DFT results

formula & space group & case & theory & result \\
\hline
Li$_{5}$HF$_{4}$ & R-3m & - & HSE06 & E$_{f}$ -2.55 eV per atom \\
LaIrGa$_{2}$ & Cmcm & - & r2SCAN & D(E) averaged from about 0.2 eV below to about 0.2 eV above E$_{F}$ 0.602 states/eV per atom \\
CaIn$_{2}$Te$_{4}$ & I422 & -4.5% biaxial strain in (001), no Poisson relaxation & HSE06 & average electron effective mass 0.25 m_e \\
LuAlCl6 & C2 & - & HSE06+D3 & calculated bandgap 6.19 eV \\